Calculated properties

Within PBEsol + SOC, Zn<sub>4</sub>MnHf<sub>5</sub> [P4/mmm] is found to have an electron–phonon coupling constant λ of 0.18, a relative contribution of the three lowest phonon branches to λ of 15 %, a superconducting critical temperature T<sub>c</sub> of 0.00 K, an anisotropic T<sub>c</sub> of 0.00 K, a phonon-enhanced Sommerfeld coefficient of 8.2 mJ/(K² mol of formula units) and a total DOS at the Fermi level (both spins) of 0.29 per eV per atom.